[HSE06 on r²SCAN geometries] crystalline silicon (Fd-3m) with 9.2×10²⁰ cm⁻³ of arsenic impurities occupying 1.85% of the lattice sites, periodically doped with neutral impurities, r2SCAN cell parameters from before doping, excluding SOC (remark: not checked against measurements): number of free electrons donated by each dopant atom = 1, calculated energy gap of the pure host crystal = 1.149 eV
[LAK on r²SCAN geometries] Bi-doped 3C-SiC (F-43m, 4.5×10²⁰ cm⁻³, 0.926% of Si sites substituted), periodically doped with neutral impurities, r2SCAN cell parameters from before doping, excluding SOC (remark: not checked against measurements): number of free electrons donated by each dopant atom = 1
[HSE06 on r²SCAN geometries] P-doped 3C-SiC (F-43m, 7.6×10²⁰ cm⁻³, 1.56% of C sites substituted), periodically doped with neutral impurities, r2SCAN cell parameters from before doping, excluding SOC (remark: not checked against measurements): number of free electrons donated by each dopant atom = 1, calculated energy gap of the pure host crystal = 2.223 eV
[DFT (r2SCAN)] hexagonal SiC (4H, P6₃mc) with 3.0×10²¹ Sb atoms/cm³ occupying 6.25% of the Si positions, ordered neutral k-site dopants, 4 C neighbors, undoped-host lattice (r2SCAN), site sym. 3m, w/o SOC (remark: not checked against measurements; another form is close in energy, and other methods may prefer it): number of free electrons donated by each dopant atom = 1
[TASK on r²SCAN geometries] InP (F-43m) with a substitutional silicon concentration of 1.2×10²¹ cm⁻³ (6.25% of the indium sublattice), neutral dopants in a periodic supercell, lattice constants fixed at the undoped r2SCAN+rVV10 values, without SOC (remark: not checked against measurements): number of free electrons donated by each dopant atom = 1
[LAK on r²SCAN geometries] Si-doped β-Ga2O3 (C2/m, 1.67% of Ga sites substituted, 6.3×10²⁰ cm⁻³), neutral dopant in a periodic supercell, site coordinated by 4 O, undoped r2SCAN lattice parameters, without SOC (remark: not checked against measurements): number of free electrons donated by each dopant atom = 1
[TASK on r²SCAN geometries] R3m-structured InGaZnO4 with 7.7×10²⁰ Nb atoms per cubic centimeter in place of 6.25% of its Zn atoms, gallium and zinc occupying different crystal layers, neutral dopant superlattice, r2SCAN cell parameters of the undoped host, SOC excluded (remark: not checked against measurements; one dopant per cell can't show mixed charge states; dopant states pin the Fermi level, so the carrier count is an estimate): number of free electrons donated by each dopant atom = 1.24
[HSE06 on r²SCAN geometries] hexagonal SiC (4H, P6₃mc) with 1.3×10²¹ Sb atoms/cm³ occupying 2.78% of the Si positions, ordered neutral k-site dopants, 4 C neighbors, undoped-host lattice (r2SCAN), site sym. 3m, w/o SOC (remark: not checked against measurements; another form is close in energy, and other methods may prefer it): number of free electrons donated by each dopant atom = 1
[LAK on r²SCAN geometries] Si3Ge (P-4m2) with a substitutional Sb concentration of 7.5×10²⁰/cm³ (2.08% of Si lattice sites), ordered alloy, periodic array of neutral dopants, site beside 2 Si and 2 Ge, at the undoped r2SCAN lattice, site symmetry mm2, no spin-orbit coupling (remark: not checked against measurements; another form is close in energy, and other methods may prefer it): number of free electrons donated by each dopant atom = 1
[LAK on r²SCAN geometries] β-Ga2O3 (C2/m) with W on 2.5% of the Ga sites (9.5×10²⁰ cm⁻³), periodic array of neutral dopants, site beside 6 O, at the undoped r2SCAN lattice, no spin-orbit coupling (remark: not checked against measurements; one dopant per cell can't show mixed charge states; dopant states pin the Fermi level, so the carrier count is an estimate): number of free electrons donated by each dopant atom = 0.04
[TASK on r²SCAN geometries] SnO2 (P42/mnm) with Sb on 2.08% of the Sn sites (5.7×10²⁰ cm⁻³), periodic array of neutral dopants, at the undoped r2SCAN lattice, no spin-orbit coupling (remark: not checked against measurements): number of free electrons donated by each dopant atom = 1
[TASK on r²SCAN geometries] Ce-substituted β-Ga2O3 (C2/m, Ce on Ga sites, Ce/(Ce+Ga) = 8.33 at.%, 3.2×10²¹ cm⁻³), neutral dopant in a periodic supercell, site coordinated by 6 O, undoped r2SCAN lattice parameters, without SOC (remark: not checked against measurements; one dopant per cell can't show mixed charge states; dopant states pin the Fermi level, so the carrier count is an estimate): number of free electrons donated by each dopant atom = 0.08
[TASK on r²SCAN geometries] Ta-substituted β-Ga2O3 (C2/m, Ta on Ga sites, Ta/(Ta+Ga) = 4.17 at.%, 1.6×10²¹ cm⁻³), neutral dopant in a periodic supercell, site coordinated by 6 O, undoped r2SCAN lattice parameters, without SOC (remark: not checked against measurements; one dopant per cell can't show mixed charge states; dopant states pin the Fermi level, so the carrier count is an estimate): number of free electrons donated by each dopant atom = 0.74
[HSE06 on r²SCAN geometries] heavily phosphorus-doped 3C-SiC (F-43m, doping concentration 3.0×10²¹ cm⁻³, 6.25% C-site substitution), periodically doped with neutral impurities, r2SCAN cell parameters from before doping, excluding SOC (remark: not checked against measurements): number of free electrons donated by each dopant atom = 1, calculated energy gap of the pure host crystal = 2.223 eV
[DFT (r2SCAN)] SiGe:P (F-43m, N_P = 2.2×10²⁰ cm⁻³, 0.926% of Ge sites), non-SOC calculation, ordered alloy host at its undoped r2SCAN lattice constants, periodic neutral impurity array (remark: not checked against measurements): number of free electrons donated by each dopant atom = 1
[LAK on r²SCAN geometries] crystalline germanium (Fd-3m) with 8.1×10²⁰ cm⁻³ of bismuth impurities occupying 1.85% of the lattice sites, neutral dopants in a periodic supercell, undoped r2SCAN lattice parameters, without SOC, CBM taken at L (remark: not checked against measurements): number of free electrons donated by each dopant atom = 1
[HSE06 on r²SCAN geometries] 3C-SiC (F-43m) with Sb on 1.56% of the C sites (7.6×10²⁰ cm⁻³), periodic array of neutral dopants, at the undoped r2SCAN lattice, no spin-orbit coupling (remark: not checked against measurements): number of free electrons donated by each dopant atom = 1, calculated energy gap of the pure host crystal = 2.223 eV
[TASK on r²SCAN geometries] Ia-3 phase of In2O3 with germanium incorporated at 3.12% of its indium sites (9.5×10²⁰ dopants per cm³), r2SCAN cell dimensions of the dopant-free crystal, periodic neutral dopants on 6-coordinate sites with O ligands, local point group -3, spin-orbit effects excluded (remark: not checked against measurements; another form is close in energy, and other methods may prefer it): number of free electrons donated by each dopant atom = 1
[DFT (r2SCAN)] GaAs (F-43m) with Se on 3.7% of the As sites (8.1×10²⁰ cm⁻³), periodic array of neutral dopants, at the undoped r2SCAN lattice, no spin-orbit coupling (remark: not checked against measurements): number of free electrons donated by each dopant atom = 1
[DFT (r2SCAN)] InAs (F-43m) with Se on 3.7% of the As sites (6.6×10²⁰ cm⁻³), periodic array of neutral dopants, at the undoped r2SCAN+rVV10 lattice, no spin-orbit coupling (remark: not checked against measurements): number of free electrons donated by each dopant atom = 1
[LAK on r²SCAN geometries] β-Ga2O3 (C2/m) with F on 1.67% of the O sites (9.5×10²⁰ cm⁻³), periodic array of neutral dopants, site beside 3 Ga (1 of them tetrahedral), at the undoped r2SCAN lattice, site symmetry m, no spin-orbit coupling (remark: not checked against measurements; another form is close in energy, and other methods may prefer it): number of free electrons donated by each dopant atom = 1
[DFT (r2SCAN)] GaAs:S (F-43m, N_S = 6.9×10²⁰ cm⁻³, 3.12% of As sites), periodically doped with neutral impurities, r2SCAN cell parameters from before doping, excluding SOC (remark: not checked against measurements): number of free electrons donated by each dopant atom = 1
[HSE06 on r²SCAN geometries] SiGe (F-43m) with P on 6.25% of the Ge sites (1.5×10²¹ cm⁻³), ordered alloy, periodic array of neutral dopants, at the undoped r2SCAN lattice, no spin-orbit coupling (remark: not checked against measurements): number of free electrons donated by each dopant atom = 1, calculated energy gap of the pure host crystal = 1.091 eV
[LAK on r²SCAN geometries] tellurium-doped P6₃mc GaN with 2.08% substitution on the nitrogen sublattice (9.2×10²⁰ dopant atoms/cm³), periodically doped with neutral impurities, r2SCAN cell parameters from before doping, excluding SOC (remark: not checked against measurements): number of free electrons donated by each dopant atom = 1
[HSE06 on r²SCAN geometries] Nb-substituted β-Ga2O3 (C2/m, Nb on Ga sites, Nb/(Nb+Ga) = 4.17 at.%, 1.6×10²¹ cm⁻³), neutral dopant in a periodic supercell, site coordinated by 6 O, undoped r2SCAN lattice parameters, Cs site symmetry, without SOC (remark: not checked against measurements; one dopant per cell can't show mixed charge states; dopant states pin the Fermi level, so the carrier count is an estimate): number of free electrons donated by each dopant atom = 0.04
[DFT (r2SCAN)] ZnO:B (P63mc, [B] = 1.2×10²¹ cm⁻³, 2.78% of Zn sites), periodically doped with neutral impurities, r2SCAN cell parameters from before doping, excluding SOC (remark: not checked against measurements): number of free electrons donated by each dopant atom = 1
[TASK on r²SCAN geometries] heavily phosphorus-doped 3C-SiC (F-43m, doping concentration 1.5×10²¹ cm⁻³, 3.12% Si-site substitution), periodically doped with neutral impurities, r2SCAN cell parameters from before doping, excluding SOC (remark: not checked against measurements): number of free electrons donated by each dopant atom = 1
[DFT (r2SCAN)] SnO2 (P42/mnm) doped on the O site at an atomic ratio Cl/(Cl+O) of 2.08% (1.1×10²¹ cm⁻³), ordered neutral dopants, lattice constants fixed at pristine r2SCAN values, dopant site symmetry mm2, SOC neglected (remark: not checked against measurements; another form is close in energy, and other methods may prefer it): number of free electrons donated by each dopant atom = 1
[TASK on r²SCAN geometries] ZnO:Hf (P63mc, [Hf] = 2.6×10²¹ cm⁻³, 6.25% of Zn sites), periodically doped with neutral impurities, r2SCAN cell parameters from before doping, excluding SOC (remark: not checked against measurements): number of free electrons donated by each dopant atom = 2
[DFT (r2SCAN)] InGaZnO4:Hf (R3m, 25% substitution on the Zn site, [Hf] = 3.1×10²¹ cm⁻³), gallium and zinc occupying different crystal layers, neutral dopant superlattice, r2SCAN cell parameters of the undoped host, SOC excluded (remark: not checked against measurements): number of free electrons donated by each dopant atom = 2
[DFT (r2SCAN)] ZnO:F (P63mc, [F] = 2.6×10²¹ cm⁻³, 6.25% of O sites), periodically doped with neutral impurities, r2SCAN cell parameters from before doping, excluding SOC (remark: not checked against measurements): number of free electrons donated by each dopant atom = 1
[LAK on r²SCAN geometries] InP (F-43m) with a substitutional selenium concentration of 1.2×10²¹ cm⁻³ (6.25% of the phosphorus sublattice), neutral dopants in a periodic supercell, lattice constants fixed at the undoped r2SCAN+rVV10 values, without SOC (remark: not checked against measurements): number of free electrons donated by each dopant atom = 1